Calculations on orthorhombic LiGe₂As₃ (Imm2, No. 44) with HSE06 hybrid DFT (remark: doubtful) yield a calculated band gap Eg of 0.4 eV. With evGW0@r2SCAN, we obtain for tetragonal Pb₄Se₃Te (P4mm, No. 99) a calculated band gap Eg of 0.6 eV. With DFT (PBEsol), we obtain for orthorhombic Ba₃Sn₂O₇ (Cmmm, No. 65) (biaxially strained by -2.4% in the (100) plane) a calculated band gap Eg of 2.0 eV. With GLLB-SC, we obtain for orthorhombic CaZrO₃ (+0.8% [010] uniaxial strain) a calculated band gap Eg of 7.2 eV. With HSE06 hybrid DFT, we obtain for cubic Bi₁₂HfO₂₀ (I23, No. 197) (biaxially strained by +3.6% in the (001) plane) a calculated band gap Eg of 3.4 eV. With HSE06 hybrid DFT, we obtain for monoclinic AuTlBr₄ (C2/m, No. 12) a calculated band gap Eg of 1.5 eV. Calculations on trigonal W₂Ru₇Co (P3m1, No. 156) (applied [1-100]–[0001] shear of +6.75%) with HSE06 hybrid DFT yield a calculated band gap Eg of 0.0 eV. Calculations on orthorhombic Bi₂GeO₅ (Cmc2₁, No. 36) (-3.6% [010] uniaxial strain) with PBE0-1/3 yield a calculated band gap Eg of 5.2 eV. When Bi2GeO5 (orthorhombic, Cmc21) is measured, the optical gap is 3.35 eV (powder, nanostructure, from absorption edge near 370 nm, nanosheet microflowers, UV-vis diffuse reflectance). Calculations on Ti6CrAl5 (P2/m) with AM05 yield a calculated band gap Eg of 0.0 eV. Calculations on tetragonal V₂Pb (I4/mmm, No. 139) (using the V₂Sn cell parameters) with r2SCAN-L yield a calculated band gap Eg of 0.0 eV. Calculations on trigonal MnPdPtO₆ (P-31c, No. 163) (FM state) with r2SCAN+rVV10 yield a calculated band gap Eg of 1.2 eV. Calculations on B2 LuZn (biaxially strained by -2.4% in the (001) plane) with r2SCAN meta-GGA yield a calculated band gap Eg of 0.0 eV. With r2SCAN meta-GGA, we obtain for LaCuZnGe2 (I-4m2) a calculated band gap Eg of 0.0 eV. Calculations on SiGe5O12 (Cm) (at 6 GPa) with HSE03 yield a calculated band gap Eg of 5.3 eV. With DFT (PBEsol), we obtain for AlGaTe2 (P4/nmm) (-1.5% biaxial strain in the (001) plane) a calculated band gap Eg of 0.0 eV. Calculations on orthorhombic HfTiCr₄ (Pmma, No. 51) with DFT (PBEsol) yield a calculated band gap Eg of 0.0 eV. With PBEsol+DMFT, we obtain for rhombohedral Ni₃In₂Se₂ (R-3m, No. 166) (+2% biaxial (0001) strain at constant perpendicular cell length) a calculated band gap Eg of 0.0 eV. Calculations on rhombohedral CsLiTlBi (R3m, No. 160) with HSE12 yield a calculated band gap Eg of 0.8 eV. With DFT-LDA, we obtain for tetragonal NbRu₃ (I4/mmm, No. 139) (using the NbAl₃ cell parameters) a calculated band gap Eg of 0.0 eV. Experimentally, unstrained NbRu3 (phase not stated) has a band gap of 0 eV (a metal, no gap). With DD-r2SCANH, we obtain for triclinic C₁₈H₁₄O₂Se₂ (P-1, No. 2) (remark: doubtful: the k-mesh, or the interpolation on it, may be too coarse) a calculated band gap Eg of 1.3 eV. Calculations on monoclinic Cr₆Al₂GaB₆ (C2/m, No. 12) (biaxially strained by +2% in the (100) plane) with OFR2 yield a calculated band gap Eg of 0.0 eV. With rev-vdW-DF2+U, we obtain for tetragonal Y₄SnSiS₂ (I-4m2, No. 119) a calculated band gap Eg of 0.0 eV. Calculations on Cs2HfClBr5 (I4mm) with HSE06 hybrid DFT yield a calculated band gap Eg of 4.5 eV. With r2SCAN+SOC, we obtain for tetragonal Ba₂FePbS₆ (P4/mmm, No. 123) a calculated band gap Eg of 0.0 eV.